Compound  Space group  Functional  Result
B1 TaC  -  r2SCAN  interband ε2 (3 eV) 5.5; interband ε2 (5 eV) 17
Zr2TiRu5B2  P4/mbm, No. 127  r2SCAN  interband ε2 (3 eV) 27; interband ε2 (5 eV) 15
Nb3Mo7  C2/m  r2SCAN  interband ε2 (0.5 eV) 29; interband ε2 (0.75 eV) 23; interband ε2 (1 eV) 34; interband ε2 (1.25 eV) 38; interband ε2 (1.5 eV) 35; interband ε2 (2 eV) 25
CaGeSi  R-3m, No. 166  r2SCAN  interband ε2 (0.5 eV) 0.13; interband ε2 (0.75 eV) 0.30; interband ε2 (1 eV) 1.4; interband ε2 (1.25 eV) 2.9; interband ε2 (1.5 eV) 3.8; interband ε2 (2 eV) 9.2
PtRhTe4  P2/m, No. 10  r2SCAN+rVV10  interband ε2 (3 eV) 12; interband ε2 (5 eV) 5.9
BaIr2Sn2  P4/nmm, No. 129  r2SCAN  interband ε2 (3 eV) 8.6; interband ε2 (5 eV) 6.6
YPt2Ga3  P6/mmm  r2SCAN  interband ε2 (0.5 eV) 86; interband ε2 (0.75 eV) 38; interband ε2 (1 eV) 25; interband ε2 (1.25 eV) 12; interband ε2 (1.5 eV) 12; interband ε2 (2 eV) 11
SrZnGa  C2/m  r2SCAN  interband ε2 (0.5 eV) 26; interband ε2 (0.75 eV) 27; interband ε2 (1 eV) 29; interband ε2 (1.25 eV) 20; interband ε2 (1.5 eV) 20; interband ε2 (2 eV) 24
Fe3Ir  Fm-3m  r2SCAN  interband ε2 (3 eV) 15; interband ε2 (5 eV) 7.1
CaCu4Au  F-43m, No. 216  r2SCAN  interband ε2 (0.5 eV) 43; interband ε2 (0.75 eV) 45; interband ε2 (1 eV) 41; interband ε2 (1.25 eV) 31; interband ε2 (1.5 eV) 18; interband ε2 (2 eV) 14
ZrTiZnAl  P4mm, No. 99  r2SCAN  interband ε2 (3 eV) 13; interband ε2 (5 eV) 8.8
PdGaSn3  C2/m  r2SCAN  interband ε2 (0.5 eV) 130; interband ε2 (0.75 eV) 90; interband ε2 (1 eV) 67; interband ε2 (1.25 eV) 55; interband ε2 (1.5 eV) 46; interband ε2 (2 eV) 32
ScAl3  P6_3/mmc, No. 194  r2SCAN  interband ε2 (3 eV) 23; interband ε2 (5 eV) 11
CaMnN3  Cmcm, No. 63  r2SCAN  interband ε2 (0.5 eV) 26; interband ε2 (0.75 eV) 28; interband ε2 (1 eV) 9.4; interband ε2 (1.25 eV) 16; interband ε2 (1.5 eV) 13; interband ε2 (2 eV) 15
TaNb14Sn  P4/mmm, No. 123  r2SCAN  interband ε2 (3 eV) 19; interband ε2 (5 eV) 17
ScZr9In2  P4/mmm, No. 123  r2SCAN  interband ε2 (3 eV) 14; interband ε2 (5 eV) 7.2
MgIn4Ga4  I4/mmm  r2SCAN  interband ε2 (0.5 eV) 228; interband ε2 (0.75 eV) 132; interband ε2 (1 eV) 80; interband ε2 (1.25 eV) 56; interband ε2 (1.5 eV) 43; interband ε2 (2 eV) 18
Ba2Ag3In2  Cmcm, No. 63  r2SCAN  interband ε2 (3 eV) 11; interband ε2 (5 eV) 3.3
Pd2PtP  Pnma  r2SCAN  interband ε2 (0.5 eV) 62; interband ε2 (0.75 eV) 44; interband ε2 (1 eV) 37; interband ε2 (1.25 eV) 27; interband ε2 (1.5 eV) 24; interband ε2 (2 eV) 18
Sc2ZrSe4  C2/m, No. 12  r2SCAN  interband ε2 (3 eV) 6.0; interband ε2 (5 eV) 7.2
PtZn5  C2/m, No. 12  r2SCAN  interband ε2 (3 eV) 11; interband ε2 (5 eV) 8.2
VMoIrSi  F-43m, No. 216  r2SCAN  interband ε2 (0.5 eV) 4.9; interband ε2 (0.75 eV) 5.3; interband ε2 (1 eV) 10; interband ε2 (1.25 eV) 18; interband ε2 (1.5 eV) 34; interband ε2 (2 eV) 39
CaMg8Pd4  I4/mmm  r2SCAN  interband ε2 (3 eV) 5.2; interband ε2 (5 eV) 3.5
Ca2MgGa7  P-4m2, No. 115  r2SCAN  interband ε2 (0.5 eV) 31; interband ε2 (0.75 eV) 25; interband ε2 (1 eV) 18; interband ε2 (1.25 eV) 22; interband ε2 (1.5 eV) 25; interband ε2 (2 eV) 35
YbMgTl2  Fm-3m, No. 225  r2SCAN  interband ε2 (0.5 eV) 119; interband ε2 (0.75 eV) 121; interband ε2 (1 eV) 87; interband ε2 (1.25 eV) 39; interband ε2 (1.5 eV) 22; interband ε2 (2 eV) 10
Heusler Fe2MnSi  -  r2SCAN  interband ε2 (0.5 eV) 33; interband ε2 (0.75 eV) 38; interband ε2 (1 eV) 25; interband ε2 (1.25 eV) 26; interband ε2 (1.5 eV) 25; interband ε2 (2 eV) 21
Mg3RhAl3Si2  P-62m, No. 189  r2SCAN  interband ε2 (3 eV) 23; interband ε2 (5 eV) 8.6
Ag5Au4Zn4  I4/m, No. 87  r2SCAN  interband ε2 (3 eV) 5.8; interband ε2 (5 eV) 3.9
FeAl2B2  P4/mbm, No. 127  r2SCAN  interband ε2 (0.5 eV) 20; interband ε2 (0.75 eV) 16; interband ε2 (1 eV) 14; interband ε2 (1.25 eV) 17; interband ε2 (1.5 eV) 15; interband ε2 (2 eV) 14
Sr2AuZn4Al3  P-4m2, No. 115  r2SCAN  interband ε2 (0.5 eV) 82; interband ε2 (0.75 eV) 41; interband ε2 (1 eV) 27; interband ε2 (1.25 eV) 22; interband ε2 (1.5 eV) 18; interband ε2 (2 eV) 18
CaMg2Pd2Sn2  R-3m, No. 166  r2SCAN  interband ε2 (0.5 eV) 79; interband ε2 (0.75 eV) 46; interband ε2 (1 eV) 28; interband ε2 (1.25 eV) 16; interband ε2 (1.5 eV) 9.2; interband ε2 (2 eV) 4.8
Pd7Bi2Te2  C2/m, No. 12  r2SCAN  interband ε2 (3 eV) 12; interband ε2 (5 eV) 6.7